DFT results

1. rhombohedral boron nitride, free-standing 2D crystal, N = 4 layers: rev-vdW-DF2 energy of cleavage 0.39 J/m^2
2. ScAlO₃ (P3m1, No. 156), free-standing 2D crystal, N = 2 layers: MACE-MPA-0+D3(BJ) (machine-learned potential) energy of cleavage 1.20 J/m^2
3. Nb2O5 (P21/m), sheet, 1 layer: PBE+D3(BJ) energy of cleavage 0.54 J/m^2
4. 1T-titanium diselenide (P3̄m1, No. 164), free-standing 2D crystal, N = 2 layers: PBE+D3(BJ) energy of cleavage 0.60 J/m^2
5. 2H-tungsten ditelluride, free-standing 2D crystal, N = 2 layers: r2SCAN+rVV10 energy of cleavage 0.38 J/m^2
6. ordered InSe₀.₅S₀.₅ (P3m1, No. 156), free-standing 2D crystal, N = 2 layers: PET-OMAD-S+D3(BJ) (machine-learned potential) energy of cleavage 0.53 J/m^2
7. YLaC₂I₂ (Cm, No. 8), free-standing 2D crystal, N = 2 layers: optB88-vdW energy of cleavage 0.26 J/m^2
8. 2H-molybdenum ditelluride, free-standing 2D crystal, N = 2 layers: DFT-LDA energy of cleavage 0.24 J/m^2